DFT results

At the transition-state theory on optB88-vdW//r2SCAN+rVV10 level, the reaction [C6H6N]* + Hf(MeCp)2Me2 → Me* + [C6H6N]Hf(MeCp)2Me (Hf(MeCp)2Me2 = dimethylbis(methylcyclopentadienyl)hafnium) at a full inhibitor layer of aniline (bound by aniline + OH* → C6H6N* + H2O; 4.2 per nm²) on amorphous HfO2 with 6.7 OH per nm² (1.19 nm² cell, gas at 10 Pa) (remark: not checked against measurements; a higher saddle may lie on the way; crowded by its periodic images; from a constrained structure, not a true saddle; one patch of a glass that a learned potential made; with estimated vibrations) shows a Arrhenius activation energy of the reaction from the adsorbed state (250 °C) of 2.26 eV and a log10 of the rate constant of the reaction from the adsorbed state in s⁻¹ (250 °C) of -10.5. According to r2SCAN+rVV10, Ta3 cluster adsorbed on graphene (lowest flat-lying form) has a shortest Ta-Ta distance within the cluster of 2.45 Å, a shortest distance to a surface C atom of 2.20 Å, a net Bader charge on the cluster of 1.63 e, a net Hirshfeld spin moment on the cluster of 0.9 μB and an adhesion energy against the free cluster frozen in this shape (positive if bound) of 3.48 eV. At the r2SCAN on HSE06 geometries level, a nitrogen interstitial in monoclinic gallium sesquioxide (charge +2, spin 1/2, about C1 symmetry, nucleus: Ga with 3 O at 1.79 to 1.82 Å and 1 N at 1.98 Å, 1.98 Å from the atom with the most spin) (remark: the isotropic part lacks core polarization; in a test radical the isotropic part was over 25% off the all-electron value) shows an isotropic ⁶⁹Ga hyperfine coupling a of -44.0 MHz and an axial ⁶⁹Ga hyperfine coupling b (A∥ = a + 2b) of -3.04 MHz. According to HSE06 + a hydrogenic model with r2SCAN's band mass, Hf on In's site in In3AlAs4 in P-43m (an ordered alloy) (remark: spin-orbit coupling matters here, and is left out; less sure for a partly filled d or f shell; this method missed its lab check) has a transition level above valence band (+1/0) of 1.04 eV and a transition level below conduction band (+1/0) of 0.00 eV. According to HSE06 at r2SCAN's lattice, nitrogen on the oxygen site adjacent to chlorine on the oxygen site in monoclinic zirconium(IV) oxide (charge +3, at a 3-fold site of O, C1 symmetry, local vibrational mode: the only one, mainly a stretch of O-N) (remark: its lab check passed, but had no case like this) has a harmonic wavenumber of 1078 cm-1. According to vdW-DF2, adsorbed HCl on bare Ru(0001) (coverage 0.99 per nm², intact) (remark: the same calculation in r2SCAN+rVV10 missed its lab check; at best metastable, as a reacted form is lower in r2SCAN+rVV10) has an adsorption energy (negative if bound) of -0.20 eV. At the RPBE//rev-vdW-DF2 level, Al(CH<sub>3</sub>CH(CH<sub>2</sub>)CH<sub>3</sub>)3Br(ads) on aluminum/scandium-terminated Al<sub>3</sub>Sc(111) (remark: the same calculation in rev-vdW-DF2 missed its lab check) shows a formation energy (against Al(s), HBr(g), CH4(g) and H2(g)) of 8.95 eV. At the harmonic transition-state theory on r2SCAN+rVV10//rev-vdW-DF2 level, the reaction (CH3)3CNH2* → (CH3)3CNH* + H* on Mo(110) (remark: the same calculation in rev-vdW-DF2 missed its lab check on barriers) shows a log10 of the forward rate constant in s⁻¹ (200 °C) of 7.2, a log10 of the forward rate constant in s⁻¹ (300 °C) of 8.2, a log10 of the forward rate constant in s⁻¹ (400 °C) of 8.9, a log10 of the backward rate constant in s⁻¹ (300 °C, per site at unit coverages) of -0.9 and a log10 of the reaction probability per collision from the gas (300 °C) of 0.0. At the HISS level, a C vacancy near the interface of SiO2 on 4H-SiC(11-20) (0.8 Å into the 4H-SiC from interface 2, at a site bonded to 1 O + 3 Si, Fermi level at the VBM of 4H-SiC, against graphite) (remark: one site in one model; not checked against measurements) shows a formation energy (charge -1) of 4.49 eV and a formation energy (charge -2) of 8.69 eV. At the HSE06 level, the gallium vacancy in indium gallium zinc oxide in #10 (Ga and Zn ordered in rows, charge -2, spin 1/2, about Cs symmetry, nucleus: O with 2 Ga at 1.91 Å and 1 Zn at 1.99 Å, 2.59 Å from the atom with the most spin, mean of 2 alike) (remark: this charge is never the stable one; a lower, rearranged state exists; the state is in doubt) shows a principal ¹⁷O hyperfine value (smallest in size) of -0.06 MHz, a principal ¹⁷O hyperfine value (middle in size) of -0.39 MHz, a principal ¹⁷O hyperfine value (largest in size) of -21.1 MHz and a core-polarization part of the isotropic ¹⁷O hyperfine coupling of 5.37 MHz. According to r2SCAN + T-matrix and Boltzmann transport, phosphorus on the indium site in bixbyite diindium trioxide in #206 (C2-symmetric In site, charge +2, no free-carrier scattering, 1e20 defects/cm³, 300 K, relaxation-time approximation) (remark: this method missed its lab check on dopants that give free carriers; the defect's scattering is probably a little low) has a phonon frequency (below which 50% of the heat is carried) of 1.2 THz and a phonon mean free path (below which 50% of the heat is carried) of 150 nm. At the optB88-vdW//r2SCAN+rVV10 level, the reaction BCl3 → BCl2* + Cl* (opening one of the surface's Si-O bonds) on dried amorphous SiO<sub>2</sub> with 1.4 × 10¹⁴ free OH/cm² and strained, exposed surface Si (1.45 nm² cell) (remark: not checked against measurements; one patch of a glass that a learned potential made; the slab has a lower form) shows a reaction energy (from the separated reactants to the adsorbed products) of -1.84 eV. According to PBE0-D3(BJ)//ωB97X-D3(BJ), gaseous SnBr⁻ (triplet, anion of: tin monobromide) (remark: the singlet is spin-contaminated, so the true gap is probably about twice this) has an electronic energy of the singlet relative to the triplet of 0.23 eV. At the r²SCAN level, the Σ5 (430)/(100)[001] asymmetric tilt grain boundary in diamond-cubic Si shows a radius of the largest interstitial hole, to the nearest nucleus of 2.55 Å. According to rev-vdW-DF2, an ordered monolayer of the alkyne C20H38 (R-C≡CH → RCC* + ½ H2, R = octadecyl) on bare Cu(111) surface (3.64 molecules per nm², 1 per cell) has a number of gauche bonds in the tails of 0 per cell, a mean number of bonds to the surface of 4 per molecule and a mean bond length from the molecule's C to the surface's Cu of 2.13 Å. At the r²SCAN level, Si-terminated fluorite CoSi2(111) with one adsorbed Si atom per cell (cut with its top layer 0.77 Å above the next (Co) layer, 147 Å² surface cell) (remark: not checked against measurements) shows a fraction of reflected electrons that keep their in-plane wavevector of 0.74 and a fraction of electrons reflected into another band of 0.52. According to HSE06 on r2SCAN geometries, an O atom (bonded to 3 In and 1 Zn; 3.29 Å from the defect) at interstitial H (charge +1; as a hydroxyl; nearest metals Zn at 2.4 Å, In at 2.7 Å, In at 2.7 Å, In at 2.7 Å and Ga at 3.4 Å) in amorphous indium gallium zinc oxide with an atomic ratio of In:Ga:Zn = 3:1:2 (remark: such values missed their lab check; a learned potential made the glass) has a quadrupole coupling C_Q of ¹⁷O of 3.71 MHz. According to HSE06, copper on the boron site in cubic boron nitride (remark: less sure for a partly filled d or f shell; the host's gap may be too narrow; this method missed its lab check) has a transition level above valence band (+1/0) of 0.76 eV, a transition level below conduction band (+1/0) of 5.03 eV, a transition level above valence band (0/-1) of 1.87 eV, a transition level below conduction band (0/-1) of 3.92 eV, a transition level above valence band (-1/-2) of 3.74 eV and a transition level below conduction band (-1/-2) of 2.05 eV. According to ωB97M-V//PBE0-D3(BJ), the gas-phase reaction [BaI2]2 → 2 BaI2 (remark: not checked against measurements) has a dissociation enthalpy at 298 K of 220.2 kJ/mol, a Gibbs energy of reaction at 298 K and 1 bar of 163 kJ/mol, a Gibbs energy of reaction at 500 K and 1 bar of 120 kJ/mol and a Gibbs energy of reaction at 700 K and 1 bar of 77 kJ/mol. At the a collision-limit estimate on r2SCAN-D4//PBE0-D3(BJ) with Lindemann falloff level, the gas-phase reaction Al(Me-amd)(C2H5)2 → Al(Me-amd)(C2H5) + C2H5 (Me-amd: N,N'-dimethylacetamidinate) (remark: not checked against measurements) shows a log10 of an upper bound on the rate constant in s⁻¹ (300 °C, in 100 Pa of N2) of -7.2. According to CCSD(T)//PBE0-D3(BJ), the gas-phase reaction Ta(NtBu)H(NMe2)2 → Ta(NtBu)(NMe2) + HNMe2 (remark: not checked against measurements) has a reaction enthalpy at 298 K of 321.1 kJ/mol. According to r²SCAN, an O atom (bonded to 1 Ga and 3 Zn; 2.68 Å from the defect) at an O vacancy holding two H (charge 0; as two H on metals; the missing O was bonded to 2 Ga and 1 Zn; nearest metals Zn at 1.9 Å, Ga at 1.9 Å, Ga at 2.1 Å, Ga at 3.0 Å and Ga at 3.1 Å) in amorphous indium gallium zinc oxide with an atomic ratio of In:Ga:Zn = 1:1:4 (remark: such values missed their lab check; a learned potential made the glass; includes a lasting rearrangement of the glass) has a quadrupole coupling C_Q of ¹⁷O of 1.87 MHz and a field-gradient asymmetry η of 0.73. According to rev-vdW-DF2, atomic P on the Al-terminated γ-TiAl(110) surface (indices of the four-atom cell, 1.5 P atoms/nm², most stable site) has a largest displacement of a host atom of 0.21 Å and a strain energy of the host lattice of 0.18 eV. At the DD-PBE0 on HSE06 geometries level, the nitrogen vacancy adjacent to the aluminum vacancy in 2H-aluminium nitride (charge -1, spin 1/2, about Cs symmetry, nucleus: Al with 3 N at 1.84 to 1.85 Å, with the most spin, mean of 2 alike) (remark: the isotropic part lacks core polarization) shows an isotropic ²⁷Al hyperfine coupling a of 107 MHz and an axial ²⁷Al hyperfine coupling b (A∥ = a + 2b) of 16.4 MHz.